{"formula": "β-trisilicon tetranitride", "sg": "P63/m, #176", "case": "interstitial Si, total magnetic moment 0 μB for q = -2 and 1 μB for q = -3", "xc": "HISS", "remark": "such values missed their lab check", "E_opt (vertical), electron photoionization to the conduction band from charge -3 [eV]": 2.53, "Eem^vert (h⁺ capture, initial q = -3) [eV]": 4.09}
{"formula": "monoclinic HfO2", "sg": "P21/c", "case": "Ni on Hf's site, net spin 2 μB at charge +2 and 1 μB at charge +1", "xc": "HSE06 hybrid DFT", "remark": "the same atoms are lower as another defect; the host also self-traps holes; such energies were too low in their lab check", "vertical optical ionization energy, hole to the valence band, initial charge state +2 [eV]": 1.32}
{"formula": "α-quartz silicon dioxide", "sg": "P3221, #154", "case": "Pt interstitial, total magnetic moment 0 μB for q = 0 and 1 μB for q = -1", "xc": "r2SCAN meta-GGA", "remark": "one charge is never the lowest (negative U); such energies were too low in their lab check", "E_opt (vertical), electron photoionization to the conduction band from charge -1 [eV]": 3.18, "Eem^vert (h⁺ capture, initial q = -1) [eV]": 3.42}
{"formula": "zinc-blende SiGe", "case": "complex formed by a Ge vacancy defect and the F interstitial, ordered alloy, total magnetic moment 2 μB for q = -1 and 1 μB for q = -2", "xc": "DD-r2SCAN", "remark": "the spin is unsure; such values missed their lab check", "E_opt (vertical), electron photoionization to the conduction band from charge -2 [eV]": 0.24, "Eem^vert (h⁺ capture, initial q = -2) [eV]": 0.86}
{"formula": "indium gallium zinc oxide", "sg": "P2/m, #10", "case": "P on the O site, ordered-cation cell, O site, neighbours 2 Ga + 2 Zn, d_avg = 2.03 Å, M = 1 μB (q = 0), M = 0 μB (q = -1), metastable at q = -1", "xc": "r2SCAN meta-GGA", "remark": "one charge is never the lowest (negative U); such energies were too low in their lab check", "E_opt (vertical), electron photoionization to the conduction band from charge -1 [eV]": 0.96, "Eem^vert (h⁺ capture, initial q = -1) [eV]": 0.83}
{"formula": "monoclinic zirconium oxide", "sg": "P21/c, #14", "case": "Li on the Zr site, total magnetic moment 1 μB for q = -2 and 0 μB for q = -3", "xc": "HSE06 hybrid DFT", "remark": "one charge is never the lowest (negative U); the host also self-traps holes; such energies were too low in their lab check", "vertical optical ionization energy, hole to the valence band, initial charge state -2 [eV]": 2.84}
{"formula": "diamond cubic elemental silicon", "sg": "Fd-3m, #227", "case": "Ge interstitial, total magnetic moment 0 μB for q = +2 and 1 μB for q = +1", "xc": "DD-r2SCAN", "remark": "one charge is never the lowest (negative U); such values missed their lab check", "E_opt (vertical), electron photoionization to the conduction band from charge +1 [eV]": 0.67, "Eem^vert (h⁺ capture, initial q = +1) [eV]": 0.48}
{"formula": "wurtzite GaN", "sg": "P63mc", "case": "As on N's site next to a vacancy of Ga, net spin 1 μB at charge -2 and 0 μB at charge -3", "xc": "DD-r2SCAN", "remark": "such values missed their lab check", "E_opt (vertical), electron photoionization to the conduction band from charge -3 [eV]": 0.98, "Eem^vert (h⁺ capture, initial q = -3) [eV]": 2.71}
{"formula": "cubic indium sesquioxide", "case": "Fe on the In site, In site with O coordination number 6 and average bond distance 2.18 Å, supercell moment 3 μB for charge +2, 4 μB for charge +1, metastable atomic arrangement for charge +1", "xc": "DD-r2SCAN", "remark": "the host also self-traps holes; such values missed their lab check", "vertical optical ionization energy, hole to the valence band, initial charge state +2 [eV]": 1.68}
{"formula": "β-Ga2O3", "sg": "C2/m", "case": "Mg on Ga's site, on the Ga site with 6 O neighbours at a mean 2.00 Å, net spin 2 μB at charge +1 and 1 μB at charge 0, in a metastable form at charge 0", "xc": "HSE06 hybrid DFT", "remark": "the host also self-traps holes; such energies were too low in their lab check", "vertical optical ionization energy, hole to the valence band, initial charge state +1 [eV]": 1.55}
{"formula": "corundum (aluminium oxide)", "case": "Co interstitial, total magnetic moment 1 μB for q = 0 and 0 μB for q = -1", "xc": "DD-r2SCAN", "remark": "one charge is never the lowest (negative U); a lower electronic state was found; such values missed their lab check", "E_opt (vertical), electron photoionization to the conduction band from charge -1 [eV]": 3.37, "Eem^vert (h⁺ capture, initial q = -1) [eV]": 6.78}
{"formula": "c-boron nitride", "case": "O on the N site, total magnetic moment 1 μB for q = 0 and 0 μB for q = -1", "xc": "r2SCAN meta-GGA", "remark": "one charge is never the lowest (negative U); such energies were too low in their lab check", "E_opt (vertical), electron photoionization to the conduction band from charge -1 [eV]": 2.15, "Eem^vert (h⁺ capture, initial q = -1) [eV]": 2.85}